Computed values

Formula, Symmetry, Case, Functional, Remark, Result
HfRh6Al5, C2/m, "Hf_Al^0 center (site 2 of 3), 36-site supercell", r²SCAN, -, average outward displacement of the defect's nearest neighbors 0.038 Å; largest host-atom relaxation distance 0.109 Å
Sr2Pt3PdAl4, P-4m2, "Pt_Al^0 center (site 2 of 3), 30-site supercell", r²SCAN, -, average outward displacement of the defect's nearest neighbors 0.129 Å; largest host-atom relaxation distance 0.132 Å
TiNb2Ru4Al, R-3m, "Ru_Al^0 center, 32-site supercell", r²SCAN, -, average outward displacement of the defect's nearest neighbors 0.096 Å; largest host-atom relaxation distance 0.107 Å
Y8SiBi3Te4, R-3m, "neutral Y-on-Te antisite (site 1 of 2), 32-atom cell", r²SCAN, -, average outward displacement of the defect's nearest neighbors 0.169 Å; largest host-atom relaxation distance 0.373 Å
Pd9Al2Bi, P4/mmm, "neutral Pd-on-Al antisite, 48-atom cell", r²SCAN, -, average outward displacement of the defect's nearest neighbors 0.039 Å; largest host-atom relaxation distance 0.208 Å
Ga4AlAsSb4, Imm2, "Al_Sb^0 center (site 1 of 4), 30-site supercell", r²SCAN, -, average outward displacement of the defect's nearest neighbors -0.091 Å; largest host-atom relaxation distance 0.122 Å
Y8Pt3PSe4, R-3m, "V_Y^0 center (next to 1 P, 2 Pt and 3 Se), 32-site supercell", r²SCAN, -, average outward displacement of the defect's nearest neighbors -0.053 Å; largest host-atom relaxation distance 0.248 Å
Sc4Ru2NiGa, R-3m, "neutral Ga vacancy, 32-atom cell", r²SCAN, doubtful: the result may have an error that comes from the set-up or the analysis, average outward displacement of the defect's nearest neighbors -0.026 Å